DFT results

Task: estimate the r²SCAN result for the recoil ejection of H from the surface of β-Si3N4(0001) with 6.0 Si-H and 6.0 NH per nm² (topmost H, bonded to 1 surface Si atom, initial velocity along the outward normal, 1.50 nm² supercell, T = 0 K).
Answer: H–Si bond length to the surface before the recoil 1.48 Å, initial Bader charge of the H recoil atom -0.67 e and avg. Bader charge (bonded Si neighbors, pre-kick) 2.97 e

Q: What does r²SCAN give for the recoil ejection of H from the surface of H-terminated Si(100)-(2×1) (one H per dimer atom) after addition of 0.8 HCl per nm² (H atom 0.49 Å below the topmost atom, with 1 H-Si bond to the surface, recoil along the outward surface normal, 1.18 nm² cell, 0 K)?
A: The H–Si bond length to the surface before the recoil is 1.49 Å and the initial Bader charge of the H recoil atom is -0.61 e.